First-principles data

crystal & space group & system & theory & remark & electron effective mass [electron masses] \\
\hline
GaAl$_{4}$B$_{3}$As$_{8}$ & Cm, #8 & - & LDA & - & 0.14 \\
C$_{4}$H$_{9}$NO$_{2}$Se & P$\bar{1}$, #2 & under 1.5 GPa pressure & r²SCAN+D3(BJ) & - & 1.79 \\
RuAsSe & P2$_{1}$/c, #14 & - & r²SCAN & - & 1.35 \\
Cs2PdS2 & Immm & - & LAK & doubtful & 1.54 \\
R-phase BiFeO$_{3}$ & - & strained +5.4% in shear between [1$\bar{1}$00] and [11$\bar{2}$0] & HSE06 & - & 2.11 \\
Cs2ZnSi & Cmcm & - & HSE06 & doubtful & 0.44 \\
C$_{22}$H$_{14}$N$_{2}$ & P2$_{1}$/c, #14 & under 1 GPa pressure & r²SCAN+D3(BJ) & - & 1.33 \\
CrO & P4$_{2}$/mmc, #131 & under biaxial strain of -1.6% in the (001) plane & TASK & - & 0.95 \\
t-LaVO$_{4}$ & - & - & r²SCAN & - & 1.24 \\
Ag$_{2}$Bi$_{2}$ZrO$_{4}$Se$_{2}$ & I4/mmm, #139 & - & PBEsol & - & 0.22 \\
BAl$_{3}$As$_{2}$P$_{2}$ & Pm, #6 & - & LDA & - & 0.36 \\
Mg2In2O5 & P63/mmc & - & PBEsol & - & 0.24 \\